Within GGA-PBE, the silver indium vanadium oxide AgInV2O6 (No. 123) (remark: doubtful) is found to have a total magnetic moment per atom of 0.09 μ_B/atom.
Within GGA-PBEsol, the manganese indium carbide Mn3InC (No. 221) is found to have a total magnetic moment per atom of 0.86 μ_B/atom.
cubic CeO2 (+1% uniaxial strain along [110]) was studied in GGA-PBE, where its theoretical E_gap equals 1.82 eV. In experiments on unstrained CeO2 (cubic, Fm-3m), the band gap is 3.2 eV.
hcp Mg (at 3 GPa) was studied in PW91, where its average Fermi velocity equals 9.892 10⁵ m/s.
Within GGA-PBE, the Ti-Ta compound TiTa (No. 65) (-1% biaxial strain in the (010) plane) is found to have a longest center-to-vertex distance in the Ti coordination polyhedron of 2.855 angstrom and a (010) out-of-plane strain of 1.113 %.
TlAlPAs (P3m1) (on the lattice of InAlPAs) was studied in PBE+D3, where its bulk modulus equals 68 GPa.
the tantalum niobium nitride Ta2NbN3 (No. 8) was studied in GGA-PBEsol, where its theoretical E_gap equals 0.00 eV.
Within DFT-LDA, Sn5GeSi4 (No. 44) (-3% biaxial strain in the (001) plane, other dimensions held) is found to have a ⟨dNN⟩ of 2.474 angstrom, a shortest center-to-vertex distance in the Sn coordination polyhedron of 2.523 angstrom and a longest center-to-vertex distance in the Sn coordination polyhedron of 2.733 angstrom.